At the HISS level, an O vacancy near the SiO$_{2}$/Si(001) interface (model 3) (5.6 Å deep in the a-SiO$_{2}$ layer measured from interface 1, bonded to 2 Si) (remark: one site in one model; a metastable level in HSE06; not converged with the cell's size; the same calculation in HSE06 missed its lab check) shows an ε(+2/+1) − E$_{VBM}$, Si of 0.22 eV.